At the rev-vdW-DF2 level, Ta3In in P4/mmm ((100) plane strained biaxially by +2.4%, remaining dimensions unchanged) shows a lowest zone-center optical phonon frequency (negative if imaginary) of 98.13 cm^-1. At the DFT (PBEsol) level, InGaAl4N3P3 in Cm (+1.5% uniaxial strain along [100]) shows a mean atomic volume of 15.8 Å³/atom. According to DFT (PBEsol), LiPd2Cu9 in P-3m1 has a density of states within about 0.4 eV of the Fermi energy of 0.321 states/eV per atom, a modulus of rigidity (Hill average) of 54.03 GPa, an E_VRH of 144.9 GPa, a maximum zone-centre phonon frequency ω_max of the modelled cell of 414.3 cm^-1, a formation energy referenced to the Pm-3m phases of PdCu3 and LiCu3 of -10.79 meV atom⁻¹ and a Hill-averaged Poisson ratio of 0.341. At the r²SCAN+D3(BJ) level, Sn3SeS5 in P3m1 (+0.75% biaxial strain parallel to (0001)) shows a theoretical direct gap E_g,dir of 1.660 eV.